We ran r²SCAN+rVV10 on non-polar orthorhombic (Pbcn) HfO2 with N on 6.25% of the anion sites and compensating vacancies on 3.12% of the O sites (stress-free, Hf32O58N4 cell) and found that its effective CN of Hf is 5.7, its average bond distance of Hf to its bonded neighbors is 2.081 Å, its effective CN of O is 2.9, its average bond distance of O to its bonded neighbors is 2.085 Å, its effective CN of N is 3.1 and its average bond distance of N to its bonded neighbors is 2.045 Å.
When Mo(CO)6 adsorbed on a full inhibitor layer of ethanethiol (bound by EtSH → C2H5S* + ½ H2; 5.9 per nm²), less one molecule per cell, on clean Mo(110) (1.54 nm² cell) is calculated with optB88-vdW//r²SCAN+rVV10 (remark: not checked against measurements), the molecular adsorption energy (negative if bound) is -0.27 eV.
When In2O3 (cubic, Ia-3) with 4.17% F occupancy of the O sublattice (1.9×10²¹ cm⁻³) (periodic array of neutral dopants, at the undoped r2SCAN lattice, no spin-orbit coupling) is calculated with r2SCAN (remark: not checked against measurements), the ratio of doped to pristine band group velocity at the Fermi level, with supercell folding corrected for is 1, the band-unfolding weight on the Fermi surface is 98 %, the F contribution to the band at the Fermi level is 1.0 % and the projected weight of the undoped band on the atom to be replaced, at the Fermi surface is 1.9 %.
When tetragonal (P42/nmc) HfO2 with Zr on 75% of the cation sites, with the dopants filling adjacent cation planes in turn, normal to the polar phase's a axis (stress-free, Zr24Hf8O64 cell) is calculated with r²SCAN+rVV10, the mean qB(Zr) is 2.70 e, the mean qB(Hf) is 2.74 e and the mean qB(O) is -1.35 e.
When iron in an interstitial position in c-In2O3 is calculated with r²SCAN with HSE06 band edges (remark: a lower state may be missing; an unsure finite-size correction; such peaks were too low in GaN), the PL peak position for radiative hole capture by the +2 charge state is 0.63 eV.
We ran HSE06 on Y on Hf's site in monoclinic HfO2 in P21/c (charge 0, spin 1/2, about C1 symmetry, nucleus: O with 3 Hf at 2.04 to 2.15 Å, 2.69 Å from the atom with the most spin) (remark: a lower, rearranged state exists) and found that its isotropic hyperfine parameter a for ¹⁷O is -1.60 MHz, its ¹⁷O axial hyperfine parameter b with A∥ = a + 2b is -3.44 MHz, its ¹⁷O nuclear quadrupole coupling e²Qq/h is -0.59 MHz, its quadrupole asymmetry parameter is 0.53, its Voronoi spin population of the atom is 0.017 electrons and its spin-up minus spin-down p occupation in the atom's PAW sphere is 0.017 electrons.
We ran ωB97M-V//ωB97X-D3(BJ) on gaseous Al(SiH3) (name: (silyl)aluminium) and found that its Al 3p AO contribution to the excess-electron MO (optimized anion) is 90 %, its H 1s AO contribution to the excess-electron MO (optimized anion) is 5 % and its r_rms of the extra electron's orbital in the relaxed anion is 2.5 Å.
When a surface Al atom (bonded to 6 O; 0.9 Å below the surface's top heavy atom; one of 7 alike) of α-Al2O3 (0001) (hydroxylated, bridging OH: 15.3 nm⁻²) is calculated with r²SCAN+rVV10, the smallest bonded Al–O distance is 1.82 Å and the d_max(Al–O) is 1.95 Å.
We ran r2SCAN on interstitial O in amorphous InGaZnO4 (cooled at 270 K/ps) (at a site where it rests at charge 0 as a peroxide ion, with O bonded to Ga at 1.84 Å, Zn at 2.01 Å, and O bonded to In at 2.13 Å, Fermi level at the conduction band minimum, against ½O2) (remark: a learned potential made the glass; not checked against measurements, and a related check on crystals missed; a single hole may be bound too weakly; one site in one model; a lower form of another sort isn't counted) and found that its formation energy in charge state -1 is 0.30 eV.
We ran CCSD(T)//ωB97X-D3(BJ) on H atom loss from gaseous Ni(O)H to form NiO (remark: not checked against measurements; a ground state's spin is unsure) and found that its bond dissociation energy at 0 K is 1.80 eV.
We ran a collision-limit estimate on ωB97M-V//PBE0-D3(BJ) on the gas-phase reaction IrCp(C4H6) → Ir(C4H6) + Cp (C4H6: butadiene) (remark: not checked against measurements) and found that its log10 of an upper bound on the high-pressure rate constant in s⁻¹ at 200 °C is -37.5, its log10 of an upper bound on the high-pressure rate constant in s⁻¹ at 300 °C is -27.3 and its log10 of an upper bound on the high-pressure rate constant in s⁻¹ at 400 °C is -20.1.
When Mg-substituted wurtzite ZnO (16.7% cation-site substitution) (stress-free, one quasi-random Zn40Mg8O48 cell, uniform polarization reversal through the layered hexagonal structure) is calculated with PBEsol (remark: the same calculation in r2SCAN+rVV10 missed its lab check; real films switch at far lower fields), the intrinsic switching field from the maximum slope of the energy path, forward is 15.6 MV/cm and the intrinsic Ec from the steepest slope of the path (backward) is 16.1 MV/cm.
We ran r²SCAN+rVV10 on atomic N adsorbed on bare α-quartz SiO2(0001), closed by siloxane bridges (coverage 0.70 per nm²) (remark: at best metastable, as a reacted form is lower in r2SCAN+rVV10) and found that its min. nonbonded d(N···O), N in adsorbate, O in surface is 3.22 Å.
When the reaction O2* → 2 O* on Ni/Si-terminated NiSi(111) is calculated with optB88-vdW//rev-vdW-DF2 (remark: the same calculation in rev-vdW-DF2 missed its lab check; it probably has a faster way to split; the top lies below the separated reactants or products), the activation energy from the adsorbed reactant is -0.01 eV and the transition-state energy relative to the gas-phase reactant is -3.26 eV.
We ran harmonic transition-state theory on r²SCAN+rVV10//rev-vdW-DF2 on the reaction AlCl* → Al* + Cl* on Al/Co-terminated CoAl(110) (remark: the same calculation in rev-vdW-DF2 missed its lab check on barriers; the slab's lower magnetic state isn't used) and found that its log10(kf/s⁻¹) at 200 °C is 0.9, its log10(kf/s⁻¹) at 300 °C is 2.9, its log10(kf/s⁻¹) at 400 °C is 4.3, its log10 kb (s⁻¹ per site, unit coverages) at 300 °C is 8.0 and its log10 of the reaction probability per gas-surface collision at 300 °C is 0.0.
We ran PBE0-D3(BJ)//ωB97X-D3(BJ) on the gas-phase dissociation GaCl2(NMe3) → GaCl(NMe3) + Cl (remark: not checked against measurements) and found that its bond dissociation energy at 0 K is 2.70 eV.
We ran rev-vdW-DF2 on one Mo atom filling a single Si vacancy 4.4 Å beneath the Co/Si-terminated (100) facet of CoSi and found that its h_Mo above the clean-surface top atomic plane is -4.30 Å, its off-site displacement of Mo is 0.15 Å, its nearest Mo–Co separation is 2.38 Å, its nearest Mo–Si separation is 2.68 Å, its QTAIM charge of Mo is 0.66 e and its greatest distance moved by a host atom is 0.26 Å.
We ran r2SCAN on an O atom (bonded to 2 In and 1 Zn at 1.97 to 2.15 Å) in amorphous indium gallium zinc oxide with an atomic ratio of In:Ga:Zn = 1:3:6 (defect-free, quenched sample 4) (remark: such values missed their lab check; a learned potential made the glass) and found that its nuclear quadrupole coupling constant C_Q of ¹⁷O is -2.85 MHz and its η (EFG) is 0.63.
We ran DD-PBE0 on HSE06 geometries on a defect pair of a substitutional carbon atom and carbon in an interstitial position in diamond cubic Si (charge -1, spin 1/2, about C2v symmetry, nucleus: Si with 4 Si at 2.34 to 2.36 Å, 5.49 Å from the atom with the most spin, mean of 4 alike) and found that its Voronoi spin population of the atom is 0.009 electrons.
When the gas-phase reaction Mg(OtBu)2 → Mg(OtBu) + OtBu is calculated with ωB97M-V//PBE0-D3(BJ) (remark: not checked against measurements), the reaction enthalpy for bond cleavage at 298 K is 401.9 kJ mol⁻¹, the Gibbs free energy change of the reaction at 298 K and 1 bar is 353 kJ mol⁻¹, the Gibbs free energy change of the reaction at 500 K and 1 bar is 316 kJ mol⁻¹ and the Gibbs free energy change of the reaction at 700 K and 1 bar is 280 kJ mol⁻¹.
When interstitial O2 in amorphous In-Zn-O (In:Zn = 5:1) (at a site beside a void where it rests at charge 0 as a triplet O2 molecule, with O bonded to no metal, and O bonded to no metal, Fermi level at the conduction band minimum, against O2 gas) is calculated with r2SCAN (remark: a learned potential made the glass; not checked against measurements, and a related check on crystals missed; without dispersion; one site in one model), the formation energy in charge state 0 is 0.25 eV.
We ran HSE06 on r²SCAN+rVV10 geometries on the polar Pca2₁ phase of ZrO2 with 6.25 cat.% Lu and 6.25 cat.% Ta (stress-free, one quasi-random Zr28Lu2Ta2O64 cell, lowest unconstrained path found for polarization reversal in 32 formula units) (remark: not checked against measurements; its saddle is one of uniform reversal) and found that its polarization reversal barrier is 34.8 meV per formula unit.
When one CO molecule in porous low-k organosilicate glass (SiCOH) with two methyl groups per three Si atoms (simulated as Si27C18O45H54) (at one cell's lowest site, centred 2.81 Å from the nearest atom of the undisturbed glass, closest contact C to H 2.84 Å) is calculated with r²SCAN+rVV10 (remark: not checked against measurements; the glass is a bond-switching model), the solution energy (relative to the free gas, negative if bound) is -0.24 eV and the zero-point correction to the dissolution energy is 0.02 eV.
When a vacancy of Ge next to a vacancy of Si in zinc-blende SiGe in F-43m (an ordered alloy, charge +1, spin 1/2, about Cs symmetry, nucleus: Si with 4 Ge at 2.39 to 2.42 Å, 3.94 Å from the atom with the most spin, mean of 2 alike) is calculated with HSE06 (remark: the isotropic part lacks core polarization), the ²⁹Si isotropic hf coupling (Axx + Ayy + Azz)/3 is -22.1 MHz and the axial component b of the ²⁹Si hyperfine tensor (A∥ = a + 2b) is -3.22 MHz.